DFT results

Task: estimate the DD-PBE0 on HSE06 geometries result for substitutional Tc on the Ga site in monoclinic InGaZnO4 [P2/m] (Ga and Zn ordered in rows, charge +3, spin 1/2, about Cs symmetry, nucleus: Ga with 4 O at 1.84 to 1.91 Å, 3.3 Å from the atom with the most spin).
Answer: quadrupole coupling eQVzz/h of ⁶⁹Ga 11.5 MHz and net spin on the atom (in its Voronoi cell) 0.005 electrons

Task: estimate the r²SCAN on HSE06 geometries result for a Co-for-Ga substitution (Co_Ga) in monoclinic Ga2O3 (charge -1, spin 3/2, on the Ga site with 6 O at a mean 2.00 Å, about Cs symmetry, nucleus: Ga with 4 O at 1.81 to 1.87 Å, 3.34 Å from the atom with the most spin, mean of 2 alike).
Answer: quadrupole coupling eQVzz/h of ⁶⁹Ga 19.0 MHz and net spin on the atom (in its Voronoi cell) 0.003 electrons